Simulation summary

HSE06 gives the (110) surface of Sc3ZnAl2 (P4/mmm) (4.6 Å film) (remark: doubtful: it includes the strain energy of another functional's geometry) an E_surf of 1.37 J/m^2. PBEsol predicts that a (110)-oriented NaCl-type plutonium monobismuthide surface (11.1 Å thick) (remark: not the ground state) has an E_surf of 1.00 J/m^2. HSEsol gives a (10-10)-oriented Y3FeAl3Sn2 surface (P-62m, hexagonal) (6.2 Å thick) (remark: doubtful: it includes the strain energy of another functional's geometry) an E_surf of 1.32 J/m^2. LDA gives a (110)-oriented WSnS3Se surface (Imm2, orthorhombic) (5.1 Å thick) (remark: doubtful: it includes the strain energy of another functional's geometry) an E_surf of 0.39 J/m^2. PBEsol gives a (100)-oriented TaPd8 surface (I4/mmm, tetragonal) (4.1 Å thick) an E_surf of 2.14 J/m^2. rev-vdW-DF2 predicts that a (100)-oriented RuWO5 surface (Pmma, orthorhombic) (9.6 Å thick) (remark: doubtful: it includes the strain energy of another functional's geometry) has an E_surf of 1.05 J/m^2. r2SCAN+SOC gives a (010)-oriented Cs2Pb2STe2 surface (C2/m, monoclinic) (10.5 Å thick) (remark: doubtful: it includes the strain energy of another functional's geometry) an E_surf of 0.16 J/m^2. r2SCAN+rVV10 gives the (010) surface of Ba2BiNbO6 (C2/m) (6.0 Å film) an E_surf of 0.63 J/m^2. r2SCAN+D3(BJ) gives a (010)-oriented SrYAuSe3 surface (P21/m, monoclinic) (10.2 Å thick) an E_surf of 0.83 J/m^2. HSEsol gives the (110) surface of Ru2IrSi3 (P4/mmm) (4.2 Å film) (remark: doubtful: it includes the strain energy of another functional's geometry) an E_surf of 1.77 J/m^2. LDA gives a (11-20)-oriented ordered ScTe0.5Se0.5 surface (P63/mmc, hexagonal) (9.7 Å thick) (remark: doubtful: it includes the strain energy of another functional's geometry) an E_surf of 1.07 J/m^2. SCAN+rVV10 gives a (110)-oriented Sr3NiAg surface (C2/m, monoclinic) (12.0 Å thick) (remark: doubtful: it includes the strain energy of another functional's geometry) an E_surf of 0.71 J/m^2. BEEF-vdW gives a (11-20)-oriented ditungsten carbide surface (P-31m, trigonal) (10.4 Å thick) (remark: doubtful: it includes the strain energy of another functional's geometry) an E_surf of 3.38 J/m^2. PBEsol gives a (101)-oriented HfZr4C4 surface (I4/m, tetragonal) (11.8 Å thick) an E_surf of 2.52 J/m^2. r2SCAN predicts that a (10-11)-oriented hcp ruthenium surface (6.1 Å thick) has an E_surf of 3.22 J/m^2. SCAN+rVV10 predicts that a (100)-oriented Ti3Ag surface (P4/nmm, tetragonal) (8.6 Å thick) (remark: doubtful: it includes the strain energy of another functional's geometry) has an E_surf of 2.10 J/m^2.